First-principles data

When AgCs2S4V in No. 70 is calculated with r2SCAN, the calculated bandgap is 1.4 eV. When B10F2LiMg2V4 in No. 166 (NSP calculation) is calculated with r2SCAN, the formation energy is -1.1 eV/atom. When CaGeN2 in No. 166 is calculated with r²SCAN+U ΔSCF, scaled to measurement, the estimated energy of the first Ce³⁺ 4f–5d absorption band is 1.71 eV. When Mg3Ni2 in Cmmm is calculated with r2SCAN, the magnetic moment is 0.0 μB/atom. We ran r2SCAN on As3Rb2Rh4Si in No. 38 and found that its B0 is 52 GPa. We ran r2SCAN on Ga11Hf24Os30 in No. 87 and found that its magnetic moment is 0.0 μB/atom. We ran HSE06 on HfRuTe in No. 216 and found that its calculated direct gap Eg^dir is 0.75 eV. When Ag18Ba3Rb2 in No. 166 is calculated with r²SCAN+rVV10, the calculated density is 7.48 g/cm^3, the energy above the convex hull of competing phases is 39 meV per atom, the cohesion energy is 2.92 eV/atom and the total DOS at the Fermi energy is 0.39 per eV per atom. We ran HSE06+D3 on CdMgTe2 in No. 160 and found that its calculated bandgap is 2.3 eV. When interstitial H in Zr4NbC5 in I4/mmm is calculated with r2SCAN, the binding energy Eb of one inserted H atom is -0.83 eV, the ΔV on adding one H atom is 2.8 Å³ and the change in total cell magnetisation on addition of one hydrogen atom is 0.00 Bohr magnetons. When Cd4(SH)S3Cl in P21/m is calculated with r²SCAN+rVV10, the calculated density is 4.30 g/cm^3, the energy above the convex hull of competing phases is 31 meV per atom and the cohesion energy is 2.88 eV/atom. We ran r2SCAN on Ca4ScSn3 in I4/mcm and found that its calculated density is 3.99 g/cm^3, its energy above the convex hull of competing phases is -10 meV per atom, its cohesion energy is 3.55 eV/atom and its total DOS at the Fermi energy is 0.18 per eV per atom.